Q: What does r2SCAN meta-GGA give for Fr2TlZrOF5 (space group I4mm)?
A: The Zr quadrupolar coupling magnitude is 50.7 MHz, the position of the highest-frequency peak in the zirconium NQR spectrum is 15.2 MHz, the Vzz(O) is -2.32 ×10²¹ V/m², the electric field gradient asymmetry η at the oxygen nucleus is 0.00, the O quadrupolar coupling magnitude is 1.44 MHz and the position of the highest-frequency peak in the oxygen NQR spectrum is 0.431 MHz.

Task: estimate the r2SCAN meta-GGA result for SrCo4Si6 (space group I-42m).
Answer: Co quadrupolar coupling magnitude 40.7 MHz and position of the highest-frequency peak in the cobalt NQR spectrum 7.91 MHz

Q: What does r²SCAN+U give for Mg30CoHfO32 (space group P4/mmm)?
A: The Hf quadrupolar coupling magnitude is 362 MHz and the position of the highest-frequency peak in the hafnium NQR spectrum is 72.8 MHz.

Q: What does r2SCAN meta-GGA give for RuPd (space group P4/nmm)?
A: The Pd quadrupolar coupling magnitude is 35.9 MHz and the position of the highest-frequency peak in the palladium NQR spectrum is 10.8 MHz.